DFT results

a (010)-oriented monoclinic Cd1 S3 Se1 Zn3 surface (space group Cm) (5.9 Å film) was studied in PBEsol, where its electron affinity χ equals 3.70 eV.

monoclinic As2 Be1 (space group C2/c) was studied in r²SCAN, where its calculated max. energy gap near E_F equals 0.631 eV and its calculated occupied-unoccupied gap equals 0.631 eV.

Within HSE06, a (110)-oriented chalcopyrite BeGeAs2 surface (15.3 Å film) is found to have an E_surf of 0.93 J/m2.

Within PBEsol, B4P3As (space group I-42m) (remark: doubtful: it relaxed to a cell whose proportions differ from the given one's by over 8%) is found to have a cell volume per atom of 12.0 Å³ per atom.

Within r²SCAN, the neutral As vacancy (V_As) in monoclinic As2 Ba1 O8 Ti1 (space group C2/m) (36-atom cell) is found to have a mean outward displacement of first-shell atoms from the defect site of -0.436 Å and a largest displacement magnitude among host-lattice atoms of 1.820 Å.

A neutral Sr self-interstitial (Sr_i) in hexagonal N3 Rh1 Sr3 (space group P63/m) (28-atom cell) was studied in r2SCAN+SOC, where its average DOS within approximately ±0.4 eV of the Fermi level equals 0.552 states/eV per atom.

Ag2Cd3HgAl2S8 (space group Pm) was studied in PET-OMat-S (machine-learned potential), where its S-wave velocity of the polycrystalline material equals 1.842 km s⁻¹ and its Debye characteristic temperature from elastic data equals 213.7 K.

hexagonal As3 Sc10 Se3 (space group P-62m) was studied in r²SCAN, where its average DOS within approximately ±0.4 eV of the Fermi level equals 0.671 states/eV per atom.

Within PBEsol, orthorhombic Ba2 Mg1 Si2 Sr1 (space group Pmc21) is found to have a cell volume per atom of 30.6 Å³ per atom.

Within HSE12s, a (010)-oriented orthorhombic Cr1 Rh2 surface (space group Cmcm) (13.7 Å film) is found to have a calculated band gap of 0.00 eV.

Within r²SCAN, the (100) surface of Hf2TiGa2 (space group P4/mbm) (10.4 Å film) is found to have a work function Φ of 4.01 eV.

Within HSEsol, a (001)-oriented tetragonal Al1 H4 Li1 surface (space group I41/a) (5.2 Å film) is found to have an IP of 7.19 eV.

a (110)-oriented tetragonal Ni4 Si1 surface (space group I4/m) (11.5 Å film) was studied in HSE06, where its calculated band gap equals 0.00 eV.

a (010)-oriented orthorhombic In1 Pd4 Sb3 surface (space group Imm2) (16.8 Å film) was studied in MS-B86bl, where its work function Φ equals 4.70 eV.

Si substituting for Sn (Si_Sn) in cubic Au1 Cu4 Sn1 (space group F-43m) (1 in 4) was studied in r²SCAN, where its average DOS within approximately ±0.4 eV of the Fermi level equals 0.330 states/eV per atom.

tetragonal Lu1 Mg1 N1 O1 (space group P4/mmm) was studied in HISS, where its cell volume per atom equals 11.8 Å³ per atom.

Within r²SCAN, a neutral Ti vacancy (14-fold site) in Ti7Al6 (space group R-3m) (52-atom cell, Ti-rich) is found to have an E_f of 2.25 eV.

Nb substituting for Mo (Nb_Mo) (site 3 of 4) in triclinic Mo3 Ta1 (space group P-1) (1 in 24) was studied in SG4 (remark: doubtful: it includes the strain energy of another functional's geometry), where its substitution energy E_sub equals 0.04 eV.

Within HSE06, monoclinic Ag2 Au1 C6 Na3 (space group C2/m) is found to have a Debye characteristic temperature from elastic data of 278.0 K.

Co substituting for Cr (Co_Cr) in tetragonal Cr1 Pd1 Pt2 (space group P4/mmm) (1 in 8) was studied in PBEsol, where its substitution energy E_sub equals 0.98 eV.

Within r2SCAN+SOC, a (100)-oriented tetragonal Ni2 Si2 Yb1 surface (space group I4/mmm) (7.8 Å film) (remark: doubtful: it includes the strain energy of another functional's geometry) is found to have an E_surf of 1.76 J/m2.

Within PBEsol, orthorhombic Hf1 Nb2 O8 Ti1 (space group Cmm2) is found to have an average DOS within approximately ±0.4 eV of the Fermi level of 0.533 states/eV per atom, a spin polarization P close to the Fermi level of 29.68 %, a G_H of 87.63 GPa, a Young's modulus (Voigt–Reuss–Hill average) of 232.0 GPa, a largest on-site spin moment of 0.392 μ_B and a ν (Hill average) of 0.324.

Vanadium substituting for Ag in 2H-AgAlO2 (1 in 8) was studied in MS0, where its total spin magnetic moment of the cell equals 2.063 μ_B and its largest on-site spin moment equals 1.897 μ_B.

Neutral interstitial He (He_i) in rhombohedral In3 Se8 Sn3 (space group R-3m) (28-atom cell) was studied in r²SCAN, where its largest displacement magnitude among host-lattice atoms equals 0.039 Å.

A neutral N self-interstitial (N_i) in trigonal C1 Mo1 N1 Ta1 (space group P3m1) (32-atom cell) was studied in PBEsol, where its average DOS within approximately ±0.4 eV of the Fermi level equals 0.326 states/eV per atom.

Zr4TaNb3N8 (space group Amm2) was studied in WC, where its average DOS within approximately ±0.4 eV of the Fermi level equals 0.398 states/eV per atom.

The neutral La vacancy (V_La) in tetragonal In1 La1 Pd6 (space group P4/mmm) (32-atom cell) was studied in r²SCAN, where its mean outward displacement of first-shell atoms from the defect site equals -0.089 Å and its largest displacement magnitude among host-lattice atoms equals 0.179 Å.

Within PET-OMat-S (machine-learned potential), triclinic Fe2 Ni3 Pd2 Pt3 (space group P1) is found to have a S-wave velocity of the polycrystalline material of 2.322 km s⁻¹ and a Debye characteristic temperature from elastic data of 321.0 K.

Within r²SCAN, a neutral Mg vacancy in Mg2YCu9 (space group C2/m) (36-atom cell) is found to have a mean outward displacement of first-shell atoms from the defect site of -0.009 Å and a largest displacement magnitude among host-lattice atoms of 0.162 Å.

Within HSE06, monoclinic Ba1 In8 Mg4 (space group C2/m) is found to have an average DOS within approximately ±0.4 eV of the Fermi level of 0.350 states/eV per atom.

Within r²SCAN, Al substituting for Si (site 3 of 3) in Co2Ni3Si10 (space group I4/mmm) (5% Al) (remark: doubtful) is found to have an average DOS within approximately ±0.4 eV of the Fermi level of 0.197 states/eV per atom.

Within r2SCAN+rVV10, Fe substituting for Al (Fe_Al) in Ti3AlC2 MAX phase (1 in 8) is found to have an average DOS within approximately ±0.4 eV of the Fermi level of 0.347 states/eV per atom, a spin polarization P close to the Fermi level of 1.30 %, a total spin magnetic moment of the cell of 1.577 μ_B and a largest on-site spin moment of 2.942 μ_B.